Formula	Space group	Functional	Compression modulus [GPa]
Hf2N2Se	Immm	PET-MAD-S 1.6 (machine-learned potential)	126